crystal & symmetry & case & functional & result \\
\hline
Ti$_{2}$PdN & R3m, No. 160 & - & DFT-PBEsol & lowest optical phonon at the zone centre (negative if imaginary) 81.51 cm⁻¹; resistivity from phonons at 300 K (in the basal plane) 32.75 μΩ cm; resistivity from phonons at 300 K (along c) 108.3 μΩ cm; electron-phonon coupling constant λ 0.518; electrons' mean free path at 300 K 3.416 nm \\
MgYScHfO$_{6}$ & R3, No. 146 & (0001)-plane biaxial strain: -3.6% & MVS & calculated smallest direct gap 5.443 eV \\
LaZr$_{3}$ & Pmm2, No. 25 & - & MACE-MPA-0 (machine-learned potential) & formation energy 0.1 eV per atom \\
VCdBr4 & C2/m & - & r2SCAN+rVV10 & hole mass (harmonic mean over directions) 2.406 m_e; largest spin moment on one atom 2.692 μB \\
MgLaAg$_{2}$ & R-3m, No. 166 & - & DFT-HSE06 & bulk modulus 52 GPa \\
YGa$_{3}$N$_{4}$ & I-42m, No. 121 & constrained to the InGa$_{3}$N$_{4}$ lattice & v2-sregTM & calculated smallest direct gap 2.365 eV \\
Zn$_{2}$SSe & P3m1, No. 156 & under an applied pressure of 2 GPa & DFT-r2SCAN & mean lattice thermal conductivity at 300 K 18.83 W/(m K); lattice thermal conductivity across the c axis at 300 K 19.15 W/(m K); lattice thermal conductivity along the c axis at 300 K 18.19 W/(m K); mean lattice thermal conductivity at 300 K with a single isotope of each element 19.87 W/(m K) \\
chalcopyrite MgSiN$_{2}$ & I-42d, No. 122 & (001)-plane biaxial strain: +3% & DFT-PBEsol & volume 11 Å³ per atom \\